Computed values

compound	space group	theory	signed spin polarisation of the current (majority +, minority −) [%]	minimum plasma frequency over all directions [eV]	maximum directional plasma frequency ωp,max [eV]	ρλ product [10⁻¹⁶ Ω m²]	ρλ along the best axis [10⁻¹⁶ Ω m²]	ρ0λ along the worst transport axis [10⁻¹⁶ Ω m²]
Ba1 Si5 Zn1	Pnma	r2SCAN meta-GGA	0.00	0.52	2.28	99.9	43.9	593.5
Pd1 Ti1 Zr2	Cmcm	r2SCAN meta-GGA	0.00	2.15	2.41	23.5	19.9	26.1
As2 In2 K1	R-3m	r2SCAN meta-GGA	0.00	1.08	2.40	52.2	38.9	165.8
In2 Ni2 Ti1	P-3m1	r2SCAN meta-GGA	0.00	1.78	3.15	35.0	21.1	52.5
C2 Hf1 Zr1	R-3m	r2SCAN meta-GGA	0.00	3.47	3.49	29.8	29.6	29.9
As5Te4	P-3m1	r2SCAN meta-GGA	0.00	5.24	6.60	13.4	12.1	17.0
Hf3 Na2 S6	C2/m	r2SCAN meta-GGA	0.00	1.01	4.34	22.3	15.2	272.6
C2 Hf1 W1	R-3m	r2SCAN meta-GGA	0.00	4.64	5.50	12.2	11.1	15.4
Ag5Zn3Al3	R3m	r2SCAN meta-GGA	0.00	5.95	6.46	14.4	13.6	16.1
Al4 Ir1	C2/m	r2SCAN meta-GGA	0.00	3.17	4.69	21.5	15.5	28.0
Al1 Au4 Zn3	R-3m	r2SCAN meta-GGA	0.00	8.84	9.04	9.5	9.3	10.0
Cu2 In3 Sn1	P-4m2	r2SCAN meta-GGA	0.00	6.74	7.34	11.4	10.9	12.4